Calculated properties

Formula & Symmetry & Case & Theory & Remark & Result \\
\hline
monoclinic Fr$_{4}$Sr$_{3}$CaBi$_{4}$ & Pm & - & r²SCAN+rVV10 & - & density 6.23 g/cm³ \\
GaSiO$_{2}$ & No. 14 & - & DFT-r2SCAN & - & volume 15.5 Å³/atom \\
Al4GeO8 & P-4m2 & - & DFT-HSE06 & - & volume 9.2 Å³/atom \\
Ge$_{2}$V$_{3}$S$_{6}$ & No. 148 & (01$\bar{1}$2)-oriented surface & DFT-r2SCAN & perhaps lowered by a distortion & surface energy 0.73 J/m2 \\
IrV$_{2}$O$_{6}$ & No. 150 & double counting: following, bands: r2scan, kelvin: 600 & r²SCAN+DMFT at 600 K, paramagnetic & - & paramagnet's gap by DMFT 0.0 eV; paramagnet's largest lasting local moment along one axis by DMFT 0.86 μB; largest instantaneous local moment along one axis by DMFT 1.60 μB \\
RuB3 & I4/mmm & - & DFT-r2SCAN & - & volume 8.8 Å³/atom \\
Cs$_{5}$KAsI$_{3}$ & No. 12 & - & DFT-r2SCAN & - & formation energy -1.23 eV/atom \\
RuWO4 & P21 & - & DFT-r2SCAN & - & shear modulus 111 GPa; Young's modulus 290 GPa \\
Zr$_{2}$AgB$_{3}$ & No. 160 & - & DFT-r2SCAN & - & shear modulus 101.6 GPa; Young's modulus 252 GPa \\
MoAl$_{4}$C$_{3}$ & No. 164 & - & DFT-r2SCAN & - & formation energy -0.14 eV/atom \\
MnScTiO5 & Pbca & - & r²SCAN+U & - & density 3.92 g/cm³; energy above competing phases 21 meV/atom \\
SiAs & Fd-3m & - & DFT-r2SCAN & - & electronic permittivity by r2SCAN 4.50 \\
Cs2Au3 & Immm & (011) surface & DFT-r2SCAN & - & surface energy 0.24 J/m2 \\
SbAsSe$_{4}$ & No. 14 & - & r²SCAN+rVV10 & - & density 5.28 g/cm³; energy above competing phases 20 meV/atom; cohesive energy 2.94 eV/atom \\
Mg$_{4}$Hf$_{3}$VN$_{8}$ & No. 166 & - & DFT-r2SCAN & - & volume 10.8 Å³/atom \\
Fe$_{5}$SiB$_{2}$ & No. 140 & - & DFT-PBEsol & - & formation energy -0.40 eV/atom \\